Simulation summary

We ran MACE-MPA-0 (machine-learned potential) on MgIrRuMnC [Pmmm] (remark: not the ground state) and found that its E_f is -0.11 eV/atom.
We ran evGW0@r²SCAN on CO2 [Pbcn] (under 1.5 GPa) and found that its calculated E_g^dir is 11.02 eV.